{"compound": "LiGaSi2N4", "space_group": "I-42m", "method": "r2SCAN", "bulk elastic modulus [GPa]": 202}
{"compound": "CdI2-type MgI2", "method": "r2SCAN+rVV10", "ΔE_f [eV/atom]": -1.22, "experiment": "formation enthalpy = -364 kJ/mol (298 K)"}
{"compound": "Th2TlC2Te2", "space_group": "C2/m", "method": "r2SCAN+rVV10", "incompressibility [GPa]": 57, "shear modulus G [GPa]": 33, "Young's modulus [GPa]": 83}
{"compound": "Pb2Cd(BO3)2", "space_group": "P-3", "method": "HSE06", "computed minimum direct energy gap [eV]": 4.42}